Computed values

Q: What does PBE+U give for NaCrO2 in C2/m?
A: The calculated band-gap energy is 3.08 eV.

Task: estimate the PBE result for tetragonal SrTiO3 in I4/mcm (-1.2% biaxial strain in the (001) plane).
Answer: strain energy 3.605 meV per atom and average in-plane stress (σ_xx + σ_yy)/2 (tensile > 0) -3.729 GPa